First-principles data

Q: What does DFT (r2SCAN) give for Al₃AgY [I4mm, no. 107]?
A: The zz component of the Y electric-field-gradient tensor in its principal axis system is 4.76 ×10²¹ V/m², the EFG asymmetry parameter η at the Y site is 0.00, the zz component of the Ag electric-field-gradient tensor in its principal axis system is -3.07 ×10²¹ V/m² and the EFG asymmetry parameter η at the Ag site is 0.00.